{"formula": "chromium dinitride (CrN2)", "sg": "P-6m2", "xc": "PBEsol", "E_form [eV per atom]": -0.53}
{"formula": "Ag2CuSnSe4", "sg": "I-42m", "xc": "SevenNet-l3i5 (machine-learned potential)", "polycrystalline shear modulus in the Voigt-Reuss-Hill approximation [GPa]": 10.64, "Young's modulus E in the Hill approximation [GPa]": 29.77, "C11 [GPa]": 53.44, "C12 [GPa]": 44.97, "C13 [GPa]": 45.00, "C33 [GPa]": 64.37}
{"formula": "(11-20)-oriented NaAgCdSe2 surface", "sg": "P3m1", "case": "8.7 Å film", "xc": "HSE06", "calculated Eg (direct) [eV]": 2.418}
{"formula": "Cu8SiGe3", "sg": "I4mm", "xc": "r2SCAN", "atomic volume [A^3/atom]": 13.4}
{"formula": "TiVO4", "sg": "I41md", "xc": "HSE06", "net spin moment [μB per atom]": 0.17}
{"formula": "Li4ZnN2", "sg": "R-3m", "case": "neutral V_N, 28-atom cell", "xc": "PBEsol+D3(BJ)", "remark": "doubtful", "total spin moment per cell [μB]": 0.124, "largest local spin magnetic moment μ_spin [μB]": 0.014}
{"formula": "Cs2PbSn2Te4", "sg": "C2/m", "xc": "HSE06", "E_form [eV per atom]": -0.67}
{"formula": "(1 1 0)-oriented RuZn4 surface", "sg": "I4/m", "case": "4.4 Å film", "xc": "PBEsol+DMFT", "maximum dynamically screened moment of a d shell in the paramagnetic state [μB]": 0.203, "maximum short-time (τ = 0) d-shell moment [μB]": 1.310, "quasiparticle mass enhancement": 1.201}